Simulation summary

rSCAN predicts that Na4HCl3 (Pm-3m, no. 221) (remark: doubtful: it includes the strain energy of another functional's geometry) has an alloy formation enthalpy from the Fm-3m parent compounds NaCl and NaH of 42.29 meV atom⁻¹.
PET-OMAD-S (machine-learned potential) gives Na2HCl (P4/mmm, no. 123) (remark: doubtful: the cell and its end members may not have kept one structure) an alloy formation enthalpy from the Fm-3m parent compounds NaCl and NaH of 62.66 meV atom⁻¹.